DFT results

In5GaAs6 in P31m by r2SCAN → E_f -0.39 eV/atom
orthorhombic BaPbCu₂O₄ (barium lead copper oxide) in Amm2, orthorhombic by revTPSS (remark: doubtful: it includes the strain energy of another functional's geometry) → E_f -1.16 eV/atom
rhombohedral NaSbSe₂ in R3̄m, rhombohedral by SevenNet-0 (machine-learned potential) → E_f -0.65 eV/atom
rock-salt muriate of potash by PET-OMAD-S (machine-learned potential) → E_f -1.99 eV/atom; vs experiment: formation enthalpy = -435.9 kJ/mol, or -2.259 eV/atom (sylvite, 298 K)
trigonal B₃AlN₂P₂ in P3m1, trigonal by PBEsol → E_f -0.57 eV/atom
cubic Rb₂WCl₆ (rubidium tungsten chloride) in Fm3̄m, cubic by PBE → E_f -1.36 eV/atom; vs experiment: formation enthalpy = -1429 kJ/mol (single crystal, 298 K)
orthorhombic K₂Au₄CdS₄ (potassium gold cadmium sulfide) in Ibam, orthorhombic by PBE+D3 (remark: doubtful: it includes the strain energy of another functional's geometry) → E_f -0.63 eV/atom
monoclinic MnFeP₂O₆ in Cm, monoclinic by PBE → E_f -1.44 eV/atom
rhombohedral ordered Cd₀.₂Hg₀.₈S in R3m, rhombohedral by PBE → E_f -0.26 eV/atom
orthorhombic SrHg₂Si₂ (strontium mercury silicide) in Imm2, orthorhombic by SevenNet-l3i5 (machine-learned potential) → E_f -0.15 eV/atom
rhombohedral Li₂SbNbS₆ in R3̄, rhombohedral by SevenNet-l3i5 (machine-learned potential) → E_f -0.60 eV/atom
GaAlPSb in Pmm2 by PET-OMAD-S (machine-learned potential) → E_f -0.24 eV/atom